Calculated properties

Calculations on the (101̄0) facet of Ta₂C (No. 186) with PBEsol yield a work function of 4.34 eV.